| Formula | Symmetry | Case | Theory | Remark | Result | experiment |
|---|---|---|---|---|---|---|
| Pb2MgSe2Te | P-3m1 | +2.4% uniaxial strain along [0001] | vdW-DF-C09 | - | hole effective mass (harmonic mean over directions) 0.226 m_0; energy relative to the unstrained structure 2.644 meV per atom; uniaxial normal stress (compression negative) 1.306 GPa | - |
| Hf3ZrO8 | P-42m | - | LDA | doubtful | hole effective mass (harmonic mean over directions) 1.229 m_0 | - |
| SrBaTi2O6 | P4/mmm | +1% (001) biaxial strain | PBEsol | doubtful | hole effective mass (harmonic mean over directions) 1.173 m_0 | - |
| GeSi5N8 | Pm | +6.75% [010]/[001] shear strain | GFN1-xTB (tight binding) | - | hole effective mass (harmonic mean over directions) 1.857 m_0; energy relative to the unstrained structure 10.46 meV per atom; τ 4.297 GPa | - |
| Ca2ZrHfO6 | Fm-3m | at the lattice parameters of Sr2ZrHfO6 | mBJ | doubtful | hole effective mass (harmonic mean over directions) 1.562 m_0 | - |
| titanium(IV) oxide | P42/nmc | at the lattice parameters of HfO2 | PBEsol | doubtful: two programs disagree under PBEsol | hole effective mass (harmonic mean over directions) 1.271 m_0 | unstrained TiO2 (anatase, I41/amd): hole mass = 0.8 m_e (298 K) |
| Sc2InAlN4 | R-3m | +2.4% biaxial strain in (0001), no Poisson relaxation | PBE | - | hole effective mass (harmonic mean over directions) 0.651 m_0 | - |
| Sr2PbTi3O9 | P4/mmm | +0.5% (001) biaxial strain | r2SCAN | doubtful | hole effective mass (harmonic mean over directions) 1.455 m_0 | - |
| Sc2InGaO6 | R3 | - | PBE | doubtful | hole effective mass (harmonic mean over directions) 1.536 m_0 | - |
| Al6MoO12 | R-3 | - | r2SCAN | doubtful | hole effective mass (harmonic mean over directions) 1.020 m_0 | - |
| 4H-SiC | P63mc | -2.4% biaxial strain in the (0001) plane | PBEsol | - | hole effective mass (harmonic mean over directions) 0.740 m_0; energy relative to the unstrained structure 22.42 meV per atom; mean biaxial stress (tension positive) -15.40 GPa | unstrained SiC (4H, P63mc): hole mass = 1 m_e (300 K) |
| PbZrO3 | Amm2 | +1.6% biaxial strain in the (010) plane | PBEsol | - | hole effective mass (harmonic mean over directions) 0.616 m_0; energy relative to the unstrained structure 4.476 meV per atom; mean biaxial stress (tension positive) 3.295 GPa | - |
| Sc2LaAlO6 | R3 | at 12 GPa | PBE | - | hole effective mass (harmonic mean over directions) 1.875 m_0 | - |
| SnSiTe2F2 | Pmn21 | - | LDA | - | hole effective mass (harmonic mean over directions) 0.597 m_0 | - |
| delafossite copper indium oxide | R-3m | +1% (10-10) biaxial strain | r2SCAN | doubtful | hole effective mass (harmonic mean over directions) 2.281 m_0 | - |
| Hg3Zn5S8 | Pm | uniaxial [010] strain of +3% | LDA | - | hole effective mass (harmonic mean over directions) 0.260 m_0; energy relative to the unstrained structure 3.792 meV per atom; uniaxial normal stress (compression negative) 2.009 GPa | - |
| WMoSe2Te2 | P3m1 | uniaxial [11-20] strain of +0.75% | LDA | - | hole effective mass (harmonic mean over directions) 1.071 m_0 | - |
| Cs2AlGaS4 | C2 | +2.4% (001) biaxial strain | r2SCAN | doubtful | hole effective mass (harmonic mean over directions) 2.473 m_0 | - |
| Sc3In2N5 | R-3m | - | PBE | - | hole effective mass (harmonic mean over directions) 0.419 m_0; Hill shear modulus 108.5 GPa; isotropic Young's modulus in the Voigt–Reuss–Hill (VRH) scheme 271.8 GPa; elastic modulus C11 367.1 GPa; elastic modulus C12 103.8 GPa | - |
| SrPbZr2O6 | P4/mmm | - | PBE | doubtful | hole effective mass (harmonic mean over directions) 1.657 m_0 | - |
| Lu2PCl2Br | P2/m | - | PBE+D3(BJ) | doubtful | hole effective mass (harmonic mean over directions) 2.300 m_0 | - |
| KLiSnN2 | P-4m2 | +1% biaxial strain in (100), no Poisson relaxation | r2SCAN | - | hole effective mass (harmonic mean over directions) 1.776 m_0; energy relative to the unstrained structure 1.125 meV per atom; mean biaxial stress (tension positive) 1.380 GPa | - |
| bismuth thiobromide | - | sheet | PBE | - | hole effective mass (harmonic mean over directions) 0.826 m_0 | - |
| Mo4S7Se | P3m1 | -1.5% biaxial strain in (0001), no Poisson relaxation | GFN1-xTB (tight binding) | doubtful: it relaxed to a cell whose proportions differ from the given one's by over 8% | hole effective mass (harmonic mean over directions) 1.088 m_0; energy relative to the unstrained structure 4.798 meV per atom; mean biaxial stress (tension positive) -2.920 GPa | - |